{"compound": "CdAl4As4Se", "space_group": "R3m", "system": "Ge substituting for As (site 1 of 4), 1 in 16", "method": "HSE06", "remark": "doubtful: a missing or small moment may come from starting with too little spin, or none", "calculated widest band gap in the vicinity of the Fermi level [eV]": 1.572, "calculated E_LUMO − E_HOMO [eV]": 0.000, "total magnetic moment per cell [μ_B]": 0.000, "highest spin moment of any atom [μ_B]": 0.000}
{"compound": "NbAs2", "space_group": "C2/m", "system": "iron-for-arsenic substitution (8-fold site), 1/24 substitution", "method": "r²SCAN+rVV10", "substitutional energy [eV]": 2.7}
{"compound": "Pb4Se3Te", "space_group": "I4/mmm", "system": "neutral H interstitial, 40-atom cell, from the pure elements", "method": "PET-MAD-S 1.6 (machine-learned potential)", "formation enthalpy [eV]": 1.2}
{"compound": "Al3Ga2PtSc3", "space_group": "P-62m", "system": "zirconium-for-scandium substitution, 1/9 substitution", "method": "r2SCAN", "substitutional energy [eV]": 0.2}